Simulation summary

MnIr2Te6 [C2/m] | r2SCAN meta-GGA | unit-cell parameter a 20.12 angstrom | lattice parameter b 4.028 angstrom | unit cell dimension c 5.595 angstrom | ρ 8.823 g/cm^3 | average nearest-neighbor distance 2.658 angstrom | cell angle beta (conventional cell) 90.40 degrees
ordered WSe0.75Te1.25 [P3m1], As replacing Te (As_{Te}) (site 3 of 5), 1/15 substitution | r2SCAN+rVV10 | unit-cell parameter a 3.443 angstrom | unit cell dimension c 27.28 angstrom | average bond length at the dopant site (3 nearest neighbors) 2.540 angstrom | change in cell volume per atom -1.300 %
Ti3S5Te [P3m1] | r2SCAN+D3(BJ) | unit-cell parameter a 3.454 angstrom | unit cell dimension c 17.70 angstrom
Pb3Zr5Sb [P63/mcm] | r2SCAN meta-GGA | unit-cell parameter a 8.907 angstrom | unit cell dimension c 6.055 angstrom
Ga14Se7BiTe13 [P1] | r2SCAN meta-GGA | unit-cell parameter a 10.24 angstrom | lattice parameter b 10.99 angstrom | unit cell dimension c 11.10 angstrom
Bi4Sc5Se [I4/mmm] | r2SCAN meta-GGA | unit-cell parameter a 4.186 angstrom | unit cell dimension c 29.49 angstrom | ρ 7.324 g/cm^3 | average nearest-neighbor distance 2.882 angstrom | shortest interatomic distance d_min 2.731 angstrom
Ce2Ni5C3 [P4/mbm], Si substituting for C (7-fold site), 1 in 12 | DFT (PBEsol) | unit-cell parameter a 8.305 angstrom | unit cell dimension c 3.840 angstrom | mean distance between the dopant and the closest atom 1.729 angstrom | change in cell volume per atom 2.602 %
ordered Hf0.5Ti0.5WSi2 [Pm], Ta replacing Ti (Ta_{Ti}), 1/4 substitution | r2SCAN meta-GGA | unit-cell parameter a 4.880 angstrom | lattice parameter b 4.027 angstrom | unit cell dimension c 6.118 angstrom | average bond length at the dopant site (7 nearest neighbors) 2.702 angstrom | change in cell volume per atom 0.071 %
Na2ZnSiSe4 [I-4] | DFT (PBEsol) | unit-cell parameter a 6.652 angstrom | unit cell dimension c 9.089 angstrom | ρ 3.760 g/cm^3 | average nearest-neighbor distance 2.459 angstrom | shortest interatomic distance d_min 2.282 angstrom
GaCuPt2Sr [I-4m2], Pd replacing Cu (Pd_{Cu}), 1/5 substitution | r2SCAN meta-GGA | unit-cell parameter a 4.203 angstrom | unit cell dimension c 11.03 angstrom | average bond length at the dopant site (4 nearest neighbors) 2.660 angstrom | change in cell volume per atom 0.618 %
chalcopyrite MgSiAs2, Au replacing Si (Au_{Si}), 1/8 substitution | r2SCAN meta-GGA | unit-cell parameter a 5.925 angstrom | unit cell dimension c 10.78 angstrom | average bond length at the dopant site (4 nearest neighbors) 2.513 angstrom | change in cell volume per atom 1.161 %
Ba2TiRuO6 [I4/mmm], La substituting for Ba, 1 in 6 | r2SCAN meta-GGA | unit-cell parameter a 5.653 angstrom | unit cell dimension c 7.942 angstrom | average bond length at the dopant site (12 nearest neighbors) 2.750 angstrom | change in cell volume per atom -0.636 %
M-type TaLuO4, Co replacing Ta (Co_{Ta}), 1/4 substitution | HSE06 hybrid DFT | unit-cell parameter a 6.769 angstrom | lattice parameter b 10.81 angstrom | unit cell dimension c 4.956 angstrom | average bond length at the dopant site (4 nearest neighbors) 1.794 angstrom | change in cell volume per atom -2.079 %
Cu4Ni4Sr3 [I-42m], Ca replacing Sr (Ca_{Sr}), 1/9 substitution | r2SCAN meta-GGA | unit-cell parameter a 7.356 angstrom | unit cell dimension c 7.386 angstrom | average bond length at the dopant site (8 nearest neighbors) 3.012 angstrom | change in cell volume per atom -0.844 %
Co3RuNb2 [P63/mmc], Ir replacing Ru (Ir_{Ru}), 1/6 substitution | r2SCAN meta-GGA | unit-cell parameter a 4.763 angstrom | unit cell dimension c 8.269 angstrom | average bond length at the dopant site (6 nearest neighbors) 2.512 angstrom | change in cell volume per atom 0.256 %
Tl3PO4 [P63], Si replacing P (Si_{P}), 1/4 substitution | r2SCAN meta-GGA | unit-cell parameter a 8.491 angstrom | unit cell dimension c 5.015 angstrom | average bond length at the dopant site (4 nearest neighbors) 1.638 angstrom | change in cell volume per atom -2.264 %